DFT results

Crystal, Space group, Method, Remark, Magnetic moment per atom [μ_B/atom]
PbHfS3, No. 62, HSE06+D3, -, 0.00
La6CoPd2, No. 189, r²SCAN, -, 0.00
CaEuIn, Pnma, r²SCAN, -, 0.00
Mg2GaSbN4, No. 31, HSE, -, 0.00
CuGaSnS4, No. 82, HSE06+D3, -, 0.00
Ni3Ga7, No. 229, r²SCAN, -, 0.00
Cu2MnTe2, No. 166, r²SCAN, -, 0.00
BST 50/50, No. 123, r²SCANh, -, 0.00
2H-strontium nickelate, -, r²SCAN+U, -, 0.00
CaGa(HPO4)(PO4)·2H2O, P21, r²SCAN+rVV10, -, 0.00
Dy4HgSe2, R-3m, r²SCAN+rVV10, 4f moments left out; the magnetic order is undecided, 0.12
KZnSb, No. 194, HSE, -, 0.00